DFT results

NaAlSiSe4 (space group I-4) (on the lattice of AgAlSiSe4) was studied in HSE06, where its mean distance to the closest neighbouring atom equals 2.356 Å and its average of the 4 shortest interatomic distances from the Na site equals 2.735 Å. Within HSE12s, Ta2V3W (space group R-3m) is found to have an atomic volume of 15.3 Å³/atom.